{"formula": "polar Pca2₁ phase of ZrO2 with 6.25 cat.% Y and compensating vacancies on 1.56% of O sites", "case": "0% biaxially strained (111) film, disorder represented by a single Zr30Y2O63 SQS, concerted polarization flip, polar and spacer layers exchanging roles", "xc": "DFT-LDA", "remark": "the same calculation in r2SCAN+rVV10 missed its lab check; real films switch at far lower fields", "intrinsic E_c from the steepest slope of the path (forward) [MV/cm]": 8.0, "E_c (intrinsic, max. path slope, backward) [MV/cm]": 6.3}
{"formula": "In adatom on a free-standing 1T-TiS2 monolayer with a nearest-neighbour S divacancy across the layer, one vacancy in the top and one in the bottom face", "xc": "RPBE on r2SCAN+rVV10 geometries", "remark": "not checked against measurements; the empty opening is metastable; assumes that the spin changes freely", "through-plane migration barrier across the sheet from the landing site [eV]": 1.87}
{"formula": "clean (111) facet of Cu", "case": "reaction [C4H9S]* + Ta(NMe2)5 → NMe2* + [C4H9S]Ta(NMe2)4 (Ta(NMe2)5 = pentakis(dimethylamido)tantalum) at a full inhibitor layer of butanethiol (bound by BuSH → C4H9S* + ½ H2; 6.1 per nm²), in-plane cell area 1.48 nm²", "xc": "r2SCAN+rVV10", "remark": "not checked against measurements; a surface atom is drawn up, over an unknown barrier; an inhibitor lifts off the surface, over an unknown barrier; includes a rearrangement of the surface; the top may be a constrained point on the way into the layer", "energy of the transition state with respect to the separated reactants [eV]": 2.95}
{"formula": "gas-phase reaction WF6(NH3) → WF6 + NH3", "xc": "CCSD(T)//PBE0-D3(BJ)", "bond dissociation energy at 298 K (as an enthalpy) [kJ mol⁻¹]": 38.0}
{"formula": "monoclinic HfO2", "sg": "P21/c", "case": "Ti on Hf's site, charge -2, spin 1, about C1 symmetry, nucleus: Ti with 7 O at 2.14 to 2.34 Å, part of the defect and with the most spin", "xc": "PBEsol on HSE06 geometries", "remark": "not checked against measurements", "⁴⁷Ti quadrupolar coupling constant [MHz]": -19.6}
{"formula": "α-cristobalite-type SiO2(101) with 4.9 CH3/nm² attached to surface silicon atoms", "case": "O atom (in CO2; bonded to C) of reacted CO2 (turned into C2H3O2 (with CH3 from the slab, on Si)), coverage = 0.61/nm2", "xc": "r2SCAN on r2SCAN+rVV10 geometries", "remark": "other products may be lower", "ground-state Bader charge of O [e]": -1.19, "O Bader charge (core-hole state, incl. hole charge) [e]": -0.66, "change in adsorbate Bader electron population from the ground state to the core-hole state (overestimates electron transfer)": 0.40}
{"formula": "gas-phase dissociative electron attachment e⁻ + CuCp(NCMe) → CuCp⁻ + MeCN", "case": "NCMe: acetonitrile", "xc": "ωB97M-V//ωB97X-D3(BJ)", "remark": "not checked against measurements; a structure keeps a stray imaginary mode", "thermochemical threshold at 0 K [eV]": 0.67}
{"formula": "single Sn adatom on Ru(0001), with a quarter layer of O in hcp hollows (2×2)", "case": "before reaction with the surface", "xc": "DFT (PBEsol)", "remark": "the same calculation in r2SCAN+rVV10 missed its lab check; the program warned about an electronic state", "energy released on adsorbing a free atom from vacuum (positive if exothermic) [eV]": 4.38}
{"formula": "cubic boron monoarsenide", "case": "F_{i} migration, path: the lowest for long-range travel, charge -1", "xc": "r2SCAN meta-GGA", "remark": "a rival form or path lies close; not checked against measurements", "activation energy for migration under hydrostatic strain, volume change -1.5% [eV]": 0.881, "activation energy for migration under hydrostatic strain, volume change +1.5% [eV]": 0.788, "minimum hopping barrier among orientations at ε_biaxial = -2% in the (001) plane [eV]": 0.778, "minimum hopping barrier among orientations at ε_biaxial = +2% in the (001) plane [eV]": 0.651, "minimum hopping barrier among orientations at ε = -1% under uniaxial stress σ ∥ [110] [eV]": 0.766, "minimum hopping barrier among orientations at ε = +1% under uniaxial stress σ ∥ [110] [eV]": 0.679}
{"formula": "the reaction CF3C(O)CO* → CF3CO* + CO* on Rh(211)", "xc": "r2SCAN+rVV10//rev-vdW-DF2", "remark": "not checked against measurements; the slab's lower magnetic state isn't used", "ΔE of reaction with adsorbates at infinite separation [eV]": -1.07}
{"formula": "CH3CH(CH2)OH adsorbed on the Co(0001) surface", "xc": "rev-vdW-DF2", "Bader net charge Q_ads [e]": -0.32, "change in work function due to adsorption of one adsorbate per 0.85 nm² [eV]": -1.17, "highest harmonic wavenumber of the adsorbate [cm^-1]": 3595}
{"formula": "single Sb-for-Co substitution 0.7 Å under the terminating Si plane of CoSi2(111)", "case": "Sb moves off-site on relaxation", "xc": "rev-vdW-DF2", "remark": "this method missed its lab check on pure metals; the thin clean slab is slightly more stable with its upper planes slid; reference state: metastable, as a structure with a displaced host atom lies lower", "segregation energy E_seg with respect to the same type of site at a depth of 3.8 Å (negative if this site is favoured) [eV]": -2.66}
{"formula": "Ti vacancy in a stack of orthorhombic Hf0.5Zr0.5O2 between TiN(111) electrodes with 5.6 more O per nm²", "case": "2.3 Å deep in the electrode from interface 1, site with 6 N nearest neighbours, areal density 6.3×10¹³ cm⁻²", "xc": "DFT (PBEsol)", "remark": "one site in one model; not checked against measurements", "formation energy at the electrode's Fermi level (against hcp Ti) [eV]": 3.71}
{"formula": "amorphous Al2O3 surface with an OH density of 7.2 nm⁻²", "case": "MoCl5 adsorbed on a full inhibitor layer of butyl(dimethylamino)dimethylsilane (bound by SiMe2(nBu)(NMe2) + H* → SiC6H15* + C2H7N; 2.7 per nm²), in-plane cell area 1.11 nm²", "xc": "HSE06-D3(BJ)//r2SCAN+rVV10", "remark": "not checked against measurements; one patch of a glass that a learned potential made; the slab has a lower form", "adsorption energy of the intact molecule, negative when bound [eV]": -0.72}
{"formula": "amorphous InGaZnO4", "case": "Ga atom (bonded to 4 O; 3.73 Å from the defect) at an O vacancy holding one H (charge +1; as H on metal; the missing O was bonded to 2 In, 1 Ga and 1 Zn; nearest metals Ga at 1.7 Å, In at 2.4 Å, Zn at 2.6 Å, In at 2.8 Å and Zn at 3.2 Å)", "xc": "HSE06 on r2SCAN geometries", "remark": "such values missed their lab check; a learned potential made the glass", "⁷¹Ga quadrupolar coupling constant C_Q [MHz]": 24.5}
{"formula": "splitting of SiCl2(OH)-Cl at the Si-Cl bond by F⁻ under aqueous conditions", "case": "3 additional explicit water molecules, 1 M etchant, associative mechanism", "xc": "r2SCAN-D4/SMD//B3LYP-D4", "remark": "this method missed its lab check", "activation free energy at 25 °C (largest rise from the reactants or any earlier minimum) [kJ mol⁻¹]": 33.6, "log10 of the pseudo-first-order Eyring rate constant per bond in s⁻¹ at 25 °C and 1 mol/L etchant": 6.9}
{"formula": "gaseous Ge(OH)2", "case": "name: dihydroxogermanium", "xc": "ωB97X-D3(BJ)", "q_Hirshfeld(Ge) [e]": 0.38, "least positive Hirshfeld partial charge on a hydroxide ligand [e]": -0.20, "maximum Hirshfeld group charge q(OH) of an individual hydroxo ligand [e]": -0.18}
{"formula": "gaseous MnI(CO)4", "case": "name: tetracarbonyliodomanganese", "xc": "PBE0-D3(BJ)//ωB97X-D3(BJ)", "remark": "not checked against measurements; probably a little low, as the bonds to iodine come out too short", "EA_v [eV]": 2.24, "vertical detachment energy of the anion [eV]": 2.76}
{"formula": "a free-standing (101) film of 5 cation layers cut from tetragonal (P42/nmc) Hf0.5Zr0.5O2", "case": "indexed on a 3.6 × 3.6 × 5.2 Å cell, Hf and Zr in alternate planes, with 4 × (O replaced by NH) on each face per 45 Å² cell", "xc": "r2SCAN+rVV10", "remark": "not checked against measurements", "γ_surf (mean of both faces, relative to the crystal and free NH3 and H2O at 0 K) [J/m^2]": 3.08, "formation energy relative to bulk monoclinic P21/c and gas-phase NH3 and H2O at 0 K [meV per cation]": 962.4, "ΔE_bulk of the parent phase relative to the m-phase (P21/c) [meV per cation]": 94.9, "E(products) − E(reactants) per O replaced by NH when the bare slab reacts with NH3 and liberates H2O [eV]": 1.108}
{"formula": "otherwise H-covered Si(110)", "case": "reaction SiH3Cl(g) → SiH2Cl* + H* (dissociative adsorption) at two bonded surface atoms (bare Si and bare Si), 1.25 nm² cell", "xc": "rev-vdW-DF2//r2SCAN+rVV10", "remark": "r2SCAN+rVV10 missed its lab check on barriers", "activation barrier relative to the adsorbed state [eV]": 0.24, "E_TS − E(separated reactants) [eV]": -0.17, "activation energy for the back reaction [eV]": 2.03, "ΔE‡_overall, largest rise from any state to a subsequent one [eV]": 0.24}
{"formula": "one Au atom on free-standing pristine hexagonal bilayer SiO2", "xc": "r2SCAN+rVV10", "remark": "this method missed its lab check", "−ΔE_ads at the most stable site, relative to the free atom [eV]": 0.75, "energy of the transition state for crossing the sheet, with the free atom as zero [eV]": 0.16, "most favourable site energy per Au atom relative to bulk Au [eV]": 3.07, "transition-state energy for passing through the sheet, relative to bulk Au [eV]": 3.97}
{"formula": "aluminium nitride", "case": "N–H complex (N_{i}–H_{i}), q = 0", "xc": "r2SCAN meta-GGA", "remark": "such values missed their lab check, which had only other elements", "initial-state Al 2p core-level shift ΔE_B with respect to the perfect crystal for the atom at 3.1 Å from the defect centre [eV]": -0.23}
{"formula": "reaction Ni(iPr-dad)* → Ni* + iPr-dad* on Ni(111)", "case": "iPr-dad: 1,4-diisopropyl-1,4-diazabutadiene", "xc": "harmonic transition-state theory on optB88-vdW//rev-vdW-DF2", "remark": "the same calculation in rev-vdW-DF2 missed its lab check on barriers", "200 °C forward rate constant, log10(k/s⁻¹)": 4.6, "300 °C forward rate constant, log10(k/s⁻¹)": 6.0, "400 °C forward rate constant, log10(k/s⁻¹)": 7.0, "log₁₀(k_−1/s⁻¹), reverse step, per site with θ = 1 for each reacting adsorbate, T = 300 °C": 10.1}
{"formula": "Au⁻ formation via the gas-phase ion-pair process Au(NH3) + e → Au⁻ + NH3⁺ + e", "xc": "CCSD(T)//ωB97X-D3(BJ)", "remark": "not checked against measurements", "thermochemical threshold at 0 K [eV]": 8.38}
{"formula": "gas-phase dissociative ionization e⁻ + GeMe3(NEt2) → GeMe2(NEt2) + CH3⁺ + 2 e⁻", "xc": "PBE0-D3(BJ)//ωB97X-D3(BJ)", "remark": "not checked against measurements", "thermochemical threshold at 0 K [eV]": 13.15}
{"formula": "gas-phase reaction PH2(OMe) → PH + MeOH", "xc": "transition-state theory on ωB97M-V//PBE0-D3(BJ)", "remark": "not checked against measurements; the products need a change of spin", "log10(k∞/s⁻¹) at 200 °C": -16.0, "log10(k∞/s⁻¹) at 300 °C": -10.8, "log10(k∞/s⁻¹) at 400 °C": -7.1}
{"formula": "Al substituting for one Si atom in the outermost atomic layer of Si-terminated PtSi(011)", "case": "axis convention b < a < c", "xc": "r2SCAN+rVV10 on rescaled rev-vdW-DF2 geometries", "remark": "the same calculation in rev-vdW-DF2 missed its lab check on pure metals", "E_f(Al_Si) with respect to solid Al and Si [eV]": -0.52, "segregation energy E_seg with respect to the same type of site at a depth of 5.1 Å (negative if this site is favoured) [eV]": 0.37}
{"formula": "gaseous ZrCl", "case": "name: zirconium monochloride", "xc": "B2GP-PLYP-D3(BJ)//ωB97X-D3(BJ)", "remark": "a ground state's spin is unsure", "relative electronic energy of the doublet state (quartet = 0) [eV]": 0.06}
{"formula": "unsupported (011) nanosheet comprising 8 cationic layers of antipolar Pbca-ZrO2", "case": "Miller indices referred to a 10.1 × 5.3 × 5.1 Å cell, clean surface", "xc": "PBEsol on r2SCAN+rVV10 geometries", "remark": "not checked against measurements", "γ_surf (mean of both faces) [J/m^2]": 1.62, "energy with respect to the bulk monoclinic (P21/c) phase [meV per cation]": 507.1, "ΔE_bulk of the parent phase relative to the m-phase (P21/c) [meV per cation]": 41.0, "absolute value of the vacuum-level discontinuity across the film [eV]": 0.00}
{"formula": "B in place of one Mo atom 1.1 Å below the Si-terminated tetragonal MoSi2(112) surface", "case": "B relaxes off the site", "xc": "r2SCAN+rVV10 on rescaled rev-vdW-DF2 geometries", "remark": "the same calculation in rev-vdW-DF2 missed its lab check on pure metals; metastable, as a structure with a displaced host atom lies lower", "energy change on replacing one molybdenum atom with boron drawn from gaseous BH3 less 3/2 H2, the removed atom going to solid molybdenum [eV]": 3.33}
{"formula": "bare Mo(110)", "case": "reaction SiMe3(NMe2) → C5H14NSi* + H* (by C-H scission; SiMe3(NMe2) = (dimethylamino)trimethylsilane), 1.12 nm² cell", "xc": "rev-vdW-DF2//r2SCAN+rVV10", "remark": "not checked against measurements", "reaction energy to the adsorbed products relative to the separated reactants (annealed surface) [eV]": -2.03}
{"formula": "gaseous AlHI2⁻", "case": "doublet, anion of: hydridodiiodoaluminium", "xc": "ωB97X-D3(BJ)", "ω_1 (harmonic, 6 modes in ascending order) [cm^-1]": 61, "ω_2 (harmonic, 6 modes in ascending order) [cm^-1]": 269, "ω_3 (harmonic, 6 modes in ascending order) [cm^-1]": 306, "ω_4 (harmonic, 6 modes in ascending order) [cm^-1]": 508, "ω_5 (harmonic, 6 modes in ascending order) [cm^-1]": 561, "ω_6 (harmonic, 6 modes in ascending order) [cm^-1]": 1775}